Computed values

Sc3MnBC3 [Cm]
functional: DFT-PBE
E_form: -0.47 eV atom⁻¹

AgSe [Fm-3m]
functional: PET-OMAD-S (machine-learned potential)
E_form: -0.02 eV atom⁻¹

Hf4PtCd [C2/m]
functional: SevenNet-l3i5 (machine-learned potential)
remark: doubtful: it relaxed to a cell whose proportions differ from the given one's by over 8%
E_form: -0.41 eV atom⁻¹

HfTiB2 [P21/m]
functional: PET-OMat-S (machine-learned potential)
E_form: -0.75 eV atom⁻¹

W4SiGe5 [Imm2]
functional: DFT-r2SCAN
E_form: 0.91 eV atom⁻¹

AgLaNb2O7 [I-4m2]
functional: DFT-PBEsol
E_form: -2.57 eV atom⁻¹

GaAlAsSb [Pmm2]
functional: SevenNet-0 (machine-learned potential)
E_form: -0.28 eV atom⁻¹

GeTi3C3Sn [Pm]
functional: DFT-PBE
remark: doubtful: it includes the strain energy of another functional's geometry
E_form: 0.21 eV atom⁻¹

GeSe2, 2D sheet
functional: SevenNet-0 (machine-learned potential)
E_form: -0.24 eV atom⁻¹

CsRbGe2Br6 [P4/mmm]
functional: PBE+D3(BJ)
remark: doubtful: it includes the strain energy of another functional's geometry
E_form: -1.30 eV atom⁻¹

HfZrC2 [P4/mmm]
functional: DFT-r2SCAN
E_form: -1.12 eV atom⁻¹

Ge2BiSb3Te4Se4 [Cm]
functional: PET-OMAD-S (machine-learned potential)
E_form: -0.09 eV atom⁻¹

WMo3 [R-3m]
functional: PET-OMAD-S (machine-learned potential)
E_form: 0.00 eV atom⁻¹

CaZnPt2F12 [P-1]
functional: DFT-PBE
E_form: -2.03 eV atom⁻¹

Cs2SnGeCl6 [P4/m]
functional: DFT-PBE
remark: doubtful: it includes the strain energy of another functional's geometry
E_form: -1.42 eV atom⁻¹

SrNi5 [P6/mmm]
functional: DFT-PBEsol
E_form: 0.01 eV atom⁻¹